Calculated properties

[hybrid DFT (HSE06)] interstitial hydrogen near the interfaces of a ZrO2/SiO2 bilayer dielectric on Si(001), 1.0 Å deep in a-ZrO2 from interface 3, the 2nd SiO2/ZrO2 interface, bonded to 1 O at q = +1, to 2 Zr at q = -1 (remark: one site in one model; the H stays a proton, with its electrons on the stack's own atoms; not converged with the cell's size; its depth differs with its charge; this method missed its lab check): disproportionation energy U_eff for 2 D^q → D^(q+1) + D^(q−1), q = 0 = -2.77 eV